DFT results

Compound & Space group & System & Method & Remark & Result \\
\hline
rhombohedral Zr$_{3}$Ge$_{3}$N$_{8}$ & R$\bar{3}$m & neutral Zr vacancy defect (4-fold site), supercell size: 28 atoms, reference: pure elements & MACE-MPA-0+D3(BJ) (machine-learned potential) & - & ΔE$_{f}$ 8.4 eV \\
CrF3 & R-3c & (10-10) surface, 5.7 Å film & DFT-PBEsol & - & E$_{vac}$ − E$_{CBM}$ 5.8 eV \\
rhombohedral BiSb (bismuth antimonide) & R3m & (11$\bar{2}$0) facet, film 4.5 angstroms in thickness & HSE06@PBE & doubtful: the step to a band edge, which was taken from another method's bands, may not hold here & E$_{vac}$ − E$_{CBM}$ 4.1 eV \\
monoclinic Cs$_{2}$K$_{2}$Ag$_{2}$SbBi & Pm & - & DFT (LDA) & doubtful: it includes the strain energy of another functional's geometry & enthalpy of formation -0.3 eV per atom \\